Calculated properties

gallia (C2/m), isostructural with β-Ga2O3, cell edges b < c < a, β = 104°, stretched by the same strain in all directions within (001), free to relax perpendicular to that plane
functional: r2SCAN
remark: past the first instability in r2SCAN
length of the most stretched Ga–O bond at 6% biaxial strain: 2.102 Å
length of the most stretched Ga–O bond at 8% biaxial strain: 2.152 Å
length of the most stretched Ga–O bond at 10% biaxial strain: 2.270 Å
length of the most stretched Ga–O bond at 11% biaxial strain: 2.427 Å
length of the most stretched Ga–O bond at 12% biaxial strain: 2.683 Å